Calculated properties

According to r2SCAN+U, 2H-InCuO2 [P6_3/mmc] (temperature: 300, grain: 50) has a lattice thermal conductivity along the most conductive direction at 300 K (BTE, r2SCAN+U) of 40.55 W/m·K, an average lattice thermal conductivity of the isotopically pure crystal at 300 K (BTE, r2SCAN+U) of 31.88 W/m·K, a four-phonon scattering fraction for heat-carrying modes at 300 K from the Boltzmann transport equation with r2SCAN+U of 9.0 %, a mean free path at which the normalized cumulative κ_ph reaches 0.5 at 300 K in r²SCAN+U BTE calculations of 187.4 nm, a lattice thermal conductivity along the a axis at 300 K from the Boltzmann transport equation with r2SCAN+U of 26.43 W/m·K and a b-axis κ_L at 300 K from the phonon BTE with r2SCAN+U of 26.43 W/m·K.

According to r2SCAN+U, rhombohedral CuZnVO4 (copper zinc vanadium oxide) [R3] (temperature: 300) has a lattice thermal conductivity along the most conductive direction at 300 K (BTE, r2SCAN+U) of 0.98 W/m·K, an average lattice thermal conductivity of the isotopically pure crystal at 300 K (BTE, r2SCAN+U) of 0.77 W/m·K, a mean free path at which the normalized cumulative κ_ph reaches 0.5 at 300 K in r²SCAN+U BTE calculations of 7.4 nm, a lattice thermal conductivity along the a axis at 300 K from the Boltzmann transport equation with r2SCAN+U of 0.67 W/m·K, a b-axis κ_L at 300 K from the phonon BTE with r2SCAN+U of 0.67 W/m·K and a c-axis lattice thermal conductivity at 300 K from the Boltzmann transport equation with r2SCAN+U of 0.98 W/m·K.

At the r2SCAN+U level, rhombohedral AlMoB2O6 [R-3] (temperature: 300) (remark: without scattering by spins) shows a lattice thermal conductivity along the most conductive direction at 300 K (BTE, r2SCAN+U) of 35.46 W/m·K, an average lattice thermal conductivity of the isotopically pure crystal at 300 K (BTE, r2SCAN+U) of 34.67 W/m·K, a lattice thermal conductivity along the a axis at 300 K from the Boltzmann transport equation with r2SCAN+U of 35.46 W/m·K, a b-axis κ_L at 300 K from the phonon BTE with r2SCAN+U of 35.46 W/m·K and a c-axis lattice thermal conductivity at 300 K from the Boltzmann transport equation with r2SCAN+U of 27.10 W/m·K.

According to r2SCAN+U, cubic Cu3WO6 (copper tungsten oxide) [Pa-3] (temperature: 300) (remark: without scattering by spins) has a lattice thermal conductivity along the most conductive direction at 300 K (BTE, r2SCAN+U) of 1.58 W/m·K, an average lattice thermal conductivity of the isotopically pure crystal at 300 K (BTE, r2SCAN+U) of 1.58 W/m·K, a lattice thermal conductivity along the a axis at 300 K from the Boltzmann transport equation with r2SCAN+U of 1.58 W/m·K, a b-axis κ_L at 300 K from the phonon BTE with r2SCAN+U of 1.58 W/m·K and a c-axis lattice thermal conductivity at 300 K from the Boltzmann transport equation with r2SCAN+U of 1.58 W/m·K.